compound & space group & case & theory & result & experimental value \\
\hline
Pt$_2$Si$_2$Sr & No. 129 & - & DFT (PBE) & mass density 9.51 g/cm^3; atomisation energy per atom 5.27 eV per atom; electronic DOS g(E$_F$) 0.44 per eV per atom & - \\
F$_6$Mn$_2$Rb & No. 166 & - & r2SCAN+U & mass density 3.52 g/cm^3; signed distance to the hull of all other phases (positive above) 33 meV per atom; electronic DOS g(E$_F$) 0.17 per eV per atom & - \\
Ge$_2$MgTb$_2$ & No. 127 & - & DFT (PBE) & mass density 7.12 g/cm^3; signed distance to the hull of all other phases (positive above) -26 meV per atom; electronic DOS g(E$_F$) 0.32 per eV per atom & - \\
Sr4Fe4O11 & Pmm2 & - & r2SCAN meta-GGA & mass density 5.40 g/cm^3; signed distance to the hull of all other phases (positive above) 14 meV per atom; atomisation energy per atom 5.34 eV per atom & - \\
C$_4$N$_4$S & No. 2 & - & r2SCAN+D4 & mass density 1.64 g/cm^3; signed distance to the hull of all other phases (positive above) 495 meV per atom & - \\
Be$_2$LaP$_2$ & No. 139 & - & r2SCAN meta-GGA & mass density 4.52 g/cm^3; atomisation energy per atom 4.52 eV per atom; electronic DOS g(E$_F$) 0.24 per eV per atom & - \\
Cu$_3$O$_4$Sr & No. 223 & nonmagnetic calculation & DFT (PBE) & mass density 6.04 g/cm^3; atomisation energy per atom 4.18 eV per atom; electronic DOS g(E$_F$) 0.44 per eV per atom & - \\
cubic CuFe2O4 & Fd-3m & - & r2SCAN meta-GGA & mass density 5.42 g/cm^3; signed distance to the hull of all other phases (positive above) 113 meV per atom; atomisation energy per atom 4.82 eV per atom; electronic DOS g(E$_F$) 0.33 per eV per atom & density = 5.42 g/cm³ (cubic spinel, 298 K, X-ray density) \\
HgPdS$_2$ & No. 14 & - & r2SCAN+rVV10 & mass density 7.58 g/cm^3; signed distance to the hull of all other phases (positive above) 8 meV per atom; atomisation energy per atom 3.18 eV per atom & - \\
Cs$_2$F$_4$MoO$_2$ & No. 139 & - & r2SCAN+rVV10 & mass density 4.29 g/cm^3; atomisation energy per atom 4.56 eV per atom & - \\
CuMnO3 & P-1 & - & r2SCAN meta-GGA & mass density 5.74 g/cm^3; signed distance to the hull of all other phases (positive above) 7 meV per atom; atomisation energy per atom 4.63 eV per atom & - \\
AsCrNi & No. 189 & nonmagnetic calculation & r2SCAN meta-GGA & mass density 8.41 g/cm^3; atomisation energy per atom 3.67 eV per atom; electronic DOS g(E$_F$) 1.10 per eV per atom & - \\
BaFeNiAs2 & P4/nmm & - & r2SCAN meta-GGA & mass density 6.40 g/cm^3; signed distance to the hull of all other phases (positive above) 8 meV per atom; atomisation energy per atom 4.13 eV per atom; electronic DOS g(E$_F$) 0.55 per eV per atom & - \\
CrB-type SiYb & - & - & r2SCAN meta-GGA & mass density 7.67 g/cm^3; signed distance to the hull of all other phases (positive above) -41 meV per atom; atomisation energy per atom 4.08 eV per atom; electronic DOS g(E$_F$) 0.99 per eV per atom & density = 8.169 g/cm³ (X-ray) \\
Ag$_4$Al$_3$Mg & No. 229 & - & r2SCAN meta-GGA & mass density 6.78 g/cm^3; signed distance to the hull of all other phases (positive above) 58 meV per atom; atomisation energy per atom 3.04 eV per atom; electronic DOS g(E$_F$) 0.28 per eV per atom & - \\
MnNa$_2$O$_2$ & No. 2 & - & r2SCAN meta-GGA & mass density 3.23 g/cm^3; signed distance to the hull of all other phases (positive above) 78 meV per atom; atomisation energy per atom 3.84 eV per atom & - \\